| compound | case | theory | remark | Et − Ev (+1/0), In0.5Ga0.5As [eV] |
|---|---|---|---|---|
| As on Ga's site near the interface of Al2O3 on cation-terminated In0.5Ga0.5As(001) | 3.1 Å into the In0.5Ga0.5As from interface 1, the upper cation-terminated (001) face of In0.5Ga0.5As against Al2O3 | r²SCAN | one site in one model; one charge is only metastable; the defect moves or rebonds away from this site; the same calculation in HSE06 missed its lab check | 0.26 |